1. InS (P63/mmc): r2SCAN meta-GGA modulus of elasticity in shear 13 GPa, elastic modulus (E) 33 GPa
2. SrIn2P2 (P6_3/mmc, No. 194): r2SCAN meta-GGA electronic part of the relative permittivity at the r²SCAN level 9.95
3. Pd5GeSb (P4/mmm, No. 123): vdW-DF-cx calculated energy gap 0.00 eV
4. Ta9IrSb2 (P-4m2, No. 115): r2SCAN+rVV10 ΔH_f -0.27 eV per atom
5. Ti4SiN3 (10-16) (P-3m1, No. 164): r2SCAN meta-GGA surface formation energy 1.60 J/m²
6. Mg2Zr5O12 (P-1, No. 2), temperature: 300: r2SCAN meta-GGA κ_ph ∥ c (300 K, BTE, r2SCAN) 3.46 W/(m K)
7. Ca2Ni15Sb2 (R-3m): r2SCAN meta-GGA magnetic moment per atom 0.37 Bohr magnetons per atom
8. strontianite (SrCO3) (Pnma): r2SCAN meta-GGA K_0 65 GPa [expt.: bulk modulus 59 GPa (strontianite (aragonite type), single crystal, 298 K, adiabatic, from single-crystal stiffnesses, Brillouin spectroscopy)]
9. BaVO3 (P6_3/mmc, No. 194), double counting: following, bands: r2scan, kelvin: 600, wavelength: 5000: r2SCAN+DMFT at 600 K with no U on the anions energy gap of the paramagnetic phase in the DMFT optical-response calculation 0.0 eV, reflectance at a wavelength of 5000 nm from dynamical mean-field theory 83 %, DMFT-calculated linear absorption coefficient for 5000 nm light 20.7 per μm, conductivity spectral weight from 0 to 0.5 eV in DMFT, normalised to its band-theory value 78 %, solar-weighted absorptance of a smooth, flat surface from dynamical mean-field theory 77 %, T_vis of a 10 nm metal film from DMFT 90 %
10. SnGe3O8 (Immm): r2SCAN meta-GGA modulus of elasticity in shear 125 GPa, elastic modulus (E) 319 GPa
11. Na2(H2O2)(PF6)2 (P-1, No. 2): HSE06 hybrid DFT calculated energy gap 6.97 eV
12. ordered Ga0.5Al0.5I2 (P2_12_12_1, No. 19): r2SCAN meta-GGA volume per atom 43.9 Å³ per atom
13. ordered Sn0.5Ge0.125Si0.375 (1 0 0) (P-43m, No. 215): r2SCAN meta-GGA (remark: may be polar) surface formation energy 0.93 J/m²
14. CoGe2 (Cmce, No. 64): anisotropic Eliashberg theory in r2SCAN T_c (anisotropic Eliashberg, r2SCAN, any SOC correction included) 0.0 K
15. MgAl2TiO6 (R3, No. 146): r2SCAN+U magnetic moment per atom 0.00 Bohr magnetons per atom
16. Fe5IrB2 (0 1 3) (Amm2, No. 38): r2SCAN meta-GGA surface formation energy 2.71 J/m²